We ran r2SCAN+rVV10 on rescaled rev-vdW-DF2 geometries on a substitutional C atom in the top layer of Rh(100) (C relaxes off the site) (remark: the same calculation in rev-vdW-DF2 missed its lab check on pure metals) and found that its ΔEf(C_Rh) vs. CH₄(g) − 2 H₂(g) and solid Rh is 1.66 eV and its E_seg (vs. equivalent site 3.7 Å deep, negative when this site is preferred) is -2.11 eV. We ran rev-vdW-DF2 on Cu in place of one Ti atom 1.3 Å below the Al-terminated γ-TiAl(110) surface (indices of the four-atom cell) (remark: this method missed its lab check on pure metals) and found that its substitution energy of Cu for Ti relative to bulk Cu and bulk Ti is 0.55 eV and its E_seg (vs. equivalent site 4.2 Å deep, negative when this site is preferred) is 0.02 eV. We ran RPBE on rescaled rev-vdW-DF2 geometries on one Mg atom replacing one Al atom 1.1 Å under the Al-terminated (110) face of Al₃Ti (remark: the same calculation in rev-vdW-DF2 missed its lab check on pure metals) and found that its substitution energy of Mg for Al relative to bulk Mg and bulk Al is 0.92 eV and its E_seg (vs. equivalent site 4.0 Å deep, negative when this site is preferred) is -0.10 eV. We ran BEEF-vdW on rescaled rev-vdW-DF2 geometries on substitutional Ta at the Co site 0.9 Å below the Co/Si-terminated CoSi(100) surface (remark: the same calculation in rev-vdW-DF2 missed its lab check on pure metals; the clean slab may be magnetic) and found that its substitution energy of Ta for Co relative to solid Ta and ferromagnetic bulk Co is 1.05 eV.